{"formula": "the reaction CHNH2* → CNH2* + H* on Ru(10-15)", "xc": "optB88-vdW//rev-vdW-DF2", "remark": "not checked against measurements", "ΔE_rxn (species adsorbed separately) [eV]": -0.51}